Calculated properties

According to r²SCAN+rVV10, LuTiAl2O6 in P4/mmm, tetragonal has a density of states N(E) averaged over approximately E_F ± 0.2 eV of 0.252 states/eV per atom, a spin polarization near E_F of 100 % and a maximum site-projected spin moment of 1.060 μ_B.
According to SCAN, platinum (at 6 GPa) has a density of states N(E) averaged over approximately E_F ± 0.2 eV of 1.553 states/eV per atom and a ⟨v_F⟩ of 4.787 10⁵ m/s.
At the vdW-DF level, AuNiSn2 in P-3m1, trigonal shows a density of states N(E) averaged over approximately E_F ± 0.2 eV of 0.534 states/eV per atom and a ⟨v_F⟩ of 6.565 10⁵ m/s.
At the DFT (PBEsol) level, Ta4VN5 in P-6m2, hexagonal (+0.8% biaxial strain in the (0001) plane) shows a density of states N(E) averaged over approximately E_F ± 0.2 eV of 0.075 states/eV per atom, a strain energy of 3.161 meV atom⁻¹ and a mean in-plane stress σ_∥ (positive = tensile) of 6.287 GPa.
According to rSCAN, TaMo in Cmmm, orthorhombic has a density of states N(E) averaged over approximately E_F ± 0.2 eV of 0.684 states/eV per atom and a ⟨v_F⟩ of 6.837 10⁵ m/s.
At the DFT (PBE) level, NiCoO2 in R-3m, rhombohedral (remark: doubtful) shows a density of states N(E) averaged over approximately E_F ± 0.2 eV of 0.407 states/eV per atom and a ⟨v_F⟩ of 2.424 10⁵ m/s.
At the DFT (PBEsol) level, RuRhAgAl in F-43m, cubic shows a density of states N(E) averaged over approximately E_F ± 0.2 eV of 1.169 states/eV per atom and a ⟨v_F⟩ of 2.883 10⁵ m/s.
At the DFT (PBEsol) level, Cd2AsI in R-3m (+2% biaxial strain in the (10-10) plane, other dimensions held) shows a density of states N(E) averaged over approximately E_F ± 0.2 eV of 0.236 states/eV per atom, a ⟨v_F⟩ of 6.191 10⁵ m/s, a strain energy of 5.818 meV atom⁻¹ and a mean in-plane stress σ_∥ (positive = tensile) of 1.930 GPa.